| compound | system | functional | remark | result |
|---|---|---|---|---|
| the gas-phase dissociative ionization e⁻ + RuHCl → RuCl + H⁺ + 2 e⁻ | - | ωB97M-V//ωB97X-D3(BJ) | not checked against measurements; unsure, as CCSD(T) disagrees; a ground state's spin is unsure | thermochemical threshold at 0 K 15.70 eV |
| Si-site Ta at the (011) twin boundary in the C54 phase of TiSi₂ | occupying the Si site 1.1 Å away from the GB plane, solute areal density 1/(1.13 nm²), shortest axis a, longest axis c | DFT (r2SCAN) | not checked against measurements | E_seg relative to a substitutional site in bulk TiSi₂ (negative if bound) -0.11 eV |
| a parallel bilayer of WS2 on MoS2 in AbA BcB stacking | sites lettered from the bottom, anions in capitals, strained to a common lattice, in an applied vertical field D/ε0, positive upward, atoms held fixed | rev-vdW-DF2 | not checked against measurements | electronic contribution to the vertical polarizability per unit area over ε_0 (field derivative of the potential step) 10.41 Å |
| hexafluorobutadiene adsorbed on Ru(0001), with a quarter layer of O in hcp hollows (2×2) | coverage 0.99 per nm², reacted: split into F (on Ru) and C4F5 (on O and Ru), 1 C-F bond opened | rev-vdW-DF2 | not checked against measurements; other products may be lower | adsorption energy of the reacted state relative to the gas-phase molecule (negative if exothermic) -2.56 eV |
| gas-phase dissociative electron attachment e⁻ + CuCl(NCMe) → Cu(NCMe)⁻ (as loosely held pieces) + Cl | NCMe: acetonitrile | PBE0-D3(BJ)//ωB97X-D3(BJ) | not checked against measurements | thermochemical threshold at 0 K 3.87 eV |
| alpha-quartz SiO₂ | As on the Si site, charge 0, spin 1/2, about C2 symmetry, nucleus: Si with 4 O at 1.61 to 1.62 Å, 4.73 Å from the atom with the most spin, mean of 2 alike | hybrid DFT (HSE06) | this charge is never the stable one | site spin magnetisation (Voronoi-cell integration) 0.000 electrons |
| amorphous Ga-Zn oxide (Ga:Zn = 2:1) | O atom (bonded to 3 Ga; 2.84 Å from the defect) at an O vacancy holding one H (charge -1; as H on metal; the missing O was bonded to 2 Ga and 1 Zn; nearest metals Ga at 1.3 Å, Ga at 2.0 Å, Zn at 2.1 Å, Ga at 3.1 Å and Ga at 3.3 Å) | DFT (r2SCAN) | such values missed their lab check; a learned potential made the glass; metals trap two of the electrons, and in HSE06 such forms are almost never as stable as charge +1 | ¹⁷O quadrupole coupling constant (C_Q) 6.09 MHz; asymmetry parameter of the nuclear quadrupole interaction 0.40 |
| ligand dissociation AlH₂(N(CH₃)₂)* → AlH₂* + N(CH₃)₂* on the Al/Ir-terminated (110) facet of IrAl | - | r2SCAN+rVV10//rev-vdW-DF2 | this method puts whole depositions too far uphill; a bond is so stretched that an adsorbate may be little more than its pieces | reaction energy with each species adsorbed separately 0.82 eV |
| non-resonant production of the Ti⁺/H⁻ ion pair by electron impact on gaseous TiH | - | B2GP-PLYP-D3(BJ)//ωB97X-D3(BJ) | not checked against measurements | thermochemical threshold at 0 K 8.41 eV |
| Si(111):F with one F per top Si | etch step (*Si)3SiF + CF3(g) → (*Si)2SiF(CF3) + *Si• (CF3• breaking the Si-Si back bond), lateral cell area of 1.15 nm² | rev-vdW-DF2//r2SCAN+rVV10 | not checked against measurements | adsorption energy of the unreacted molecule (negative = exothermic) -0.13 eV; energy change of reaction from isolated reactants to product, best site found -0.22 eV |
| the gas-phase dissociation Cu(acac)(CNMe) → Cu(acac) + CNMe | CNMe: methyl isocyanide, acac: acetylacetonato | ωB97M-V//ωB97X-D3(BJ) | not checked against measurements | ΔE_diss(0 K) 1.66 eV |
| gas-phase dissociative ionization e⁻ + AlMeCl2 → AlMeCl + Cl⁺ + 2 e⁻ | - | ωB97M-V//ωB97X-D3(BJ) | not checked against measurements | thermochemical threshold at 0 K 18.16 eV |